First-principles data

Sc5O2 (C2/m, no. 12) by r2SCAN => first-stage gravimetric Ni uptake capacity 27.9 %